DFT results

| Compound | Symmetry | Method | Result |
|---|---|---|---|
| Rh4Sc3Te4Ti | P-43m | r²SCAN | maximum on-site magnetic moment 0.90 μ_B; spontaneous magnetization 0.05 T; modulus of the electron spin polarization P(EF) 97 %; energetic preference for ferromagnetism over the lowest-lying alternative ordering 22 meV per magnetic atom |
| Cl6FeMo | P-31m | the RPA on the spins' coupling (on r²SCAN+U's orbitals) | RPA energy difference ΔE = E(AFM) − E(FM) -128 meV per magnetic atom |
| Al2AsSb | P-4m2 | a photovoltaic cell's simulation (drift-diffusion, with HSE06's gap and AMSET on r²SCAN's bands) | PCE under a 405 nm laser 21.6 %; fill factor (FF) under a 405 nm laser 81 %; short-circuit responsivity under a 405 nm laser 316 mA/W; Voc under 405 nm laser irradiation 0.84 V |
| As5InPt3 | R3m | r²SCAN+rVV10 | theoretical density 9.72 g/cm³; E_compound − E_competing phases 313 meV atom⁻¹; crystal binding energy relative to isolated atoms 4.32 eV/atom; Fermi-level density of states 0.38 per eV per atom |
| Fe4Se5 | P4/n | r²SCAN+rVV10 | maximum on-site magnetic moment 3.17 μ_B; spontaneous magnetization 0.00 T |
| In3C | P-3 | r²SCAN | magnetization M 0.00 Bohr magnetons per atom |
| Be3CrMo2N6 | Cm | r²SCAN | cell volume per atom 8.4 Å3/atom |
| AsInTe3Zn3 | Pmm2 | r²SCAN+rVV10 | bulk modulus B 54 GPa |